DFT results

Task: estimate the r2SCAN meta-GGA result for I(Te)–V(Cd) in zinc-blende cadmium telluride (charge -1, atom: Cd with 3 Te at 2.81 to 2.82 Å and 1 I at 2.98 Å, 3.0 Å from the defect).
Answer: net Bader charge on Cd in the ground state 0.63 e and change in Cd Bader charge relative to the perfect crystal 0.03 e

Task: estimate the r2SCAN meta-GGA result for diffusion of interstitial cadmium in molybdenum disilicide (I4/mmm, tetragonal).
Answer: Q_B(Cd, TS) from Bader charge analysis -0.76 e, magnetic moment of Cd at the transition state 0 Bohr magnetons, relaxation volume at the saddle point 29.8 Å3, nearest cadmium-silicon distance at the transition state 2.29 angstrom and nearest cadmium-molybdenum distance at the transition state 2.59 angstrom

Task: estimate the r²SCAN+rVV10 result for Cd/1T-HfS₂ monolayer with one upper-face S monovacancy (one Cd atom, no substrate) (binding site reached from above the sheet).
Answer: Bader effective charge of Cd, positive for electron loss 0.16 e, Hirshfeld magnetic moment of Cd 0.00 Bohr magnetons, total magnetic moment 0.0 Bohr magnetons and shortest Cd–Hf interatomic distance 3.15 angstrom

Q: What does r2SCAN meta-GGA give for vacancy-mediated migration of cadmium in AlOs (Pm-3m, cubic) (on the Al sublattice, in a pair with one Al vacancy)?
A: The Q_B(Cd, TS) from Bader charge analysis is -0.47 e, the magnetic moment of Cd at the transition state is 0.01 Bohr magnetons, the relaxation volume at the saddle point is 9.6 Å3, the nearest cadmium-aluminum distance at the transition state is 2.44 angstrom and the nearest cadmium-osmium distance at the transition state is 2.76 angstrom.

Q: What does r2SCAN meta-GGA give for diffusion of interstitial cadmium in rhodium silicide (Pnma, orthorhombic) (lattice parameters b < a < c)?
A: The Q_B(Cd, TS) from Bader charge analysis is -0.09 e, the magnetic moment of Cd at the transition state is 0 Bohr magnetons, the relaxation volume at the saddle point is 25.3 Å3, the nearest cadmium-silicon distance at the transition state is 2.31 angstrom and the nearest cadmium-rhodium distance at the transition state is 2.54 angstrom.